{"formula": "La2InO2", "sg": "I4/mmm", "xc": "r2SCAN meta-GGA", "net magnetic moment [μB/atom]": 0.00}
{"formula": "LiPdH₃", "sg": "R3̄c, No. 167", "xc": "r2SCAN meta-GGA", "net magnetic moment [μB/atom]": 0.00}